interstitial O in non-crystalline In-Zn oxide of metal ratio In:Zn = 1:3 (at a site where it rests at charge 0 as a peroxide ion, with O bonded to Zn at 1.94 Å, Zn at 2.08 Å, Zn at 2.15 Å, and O bonded to Zn at 1.99 Å, Zn at 2.14 Å, Zn at 2.29 Å) was studied in r²SCAN (remark: a learned potential made the glass; not checked against measurements, and a related check on crystals missed; one site in one model; includes a lasting rearrangement of the glass), where its transition level above valence band (0/-2) equals 0.57 eV.
Within LAK on r²SCAN geometries, an In atom (neighbours O at 2.13, 2.15, 2.17, 2.18, 2.19 and 2.22 Å; nearest metal Zn at 2.86 Å; 4.42 Å from the defect) at interstitial H (charge 0; as H on metal; nearest metals Zn at 1.8 Å, In at 2.0 Å, Zn at 2.8 Å, Zn at 2.9 Å and Zn at 3.0 Å) in a-In-Zn-O (cation ratio In:Zn = 1:5) (remark: a learned potential made the glass; the structure isn't a minimum in HSE06; the isotropic part lacks core polarization; this form is never the stable one in HSE06) is found to have an isotropic ¹¹⁵In hyperfine coupling of -24.4 MHz, a principal ¹¹⁵In hyperfine value (smallest in size) of -21.8 MHz, a principal ¹¹⁵In hyperfine value (middle in size) of -25.5 MHz and a principal ¹¹⁵In hyperfine value (largest in size) of -25.8 MHz.